| Formula | Case | Method | Spontaneous polarization (half the charge switched along c) [μC/cm²] |
|---|---|---|---|
| wurtzite-structure ZnS with 4.17% of its cation sites occupied by Mg | stress-free, single Zn$_{46}$Mg$_{2}$S$_{48}$ special quasirandom structure, collective polarization reversal through the hexagonal-BN-like intermediate | LDA | 65.7 |